Calculated properties

crystal & space group & theory & remark & result \\
\hline
Heusler TaRu$_2$Al & - & PET-OMAD-S (machine-learned potential) & - & Voigt–Reuss–Hill shear modulus 133.0 GPa; Young's modulus E in the Hill approximation 336.2 GPa; elastic constant C$_{11}$ 416.9 GPa; elastic constant C$_{12}$ 147.1 GPa; elastic constant C$_{44}$ 131.8 GPa; Hill-averaged Poisson ratio 0.264 \\
Sc$_2$TiSnO$_7$ (scandium titanium tin oxide) & Cm, No. 8 & RS-DDH & - & calculated E$_{gap}$ 6.74 eV \\
CsMgBeF5 & P1 & GGA-PBEsol & doubtful & directional harmonic mean hole mass ⟨1/m$_h$*⟩⁻¹ 5.599 m_0 \\
InAl$_5$N$_4$As$_2$ & R3, No. 146 & GGA-PBEsol & - & calculated smallest direct gap 1.394 eV \\